First-principles data

Heusler Co2TiSi | DFT (PBE) | V/N 11.9 Å³/atom